Computed values

monoclinic RbC6HO4Cl2·2H2O in P21/c; r2SCAN+rVV10; elastic constant (C46) 0.1 GPa
CsCl-type YbPd; r²SCAN; reflectance (450 nm) 47 %; reflectance (550 nm) 65 %; reflectance (633 nm) 72 %; reflectance (650 nm) 72 %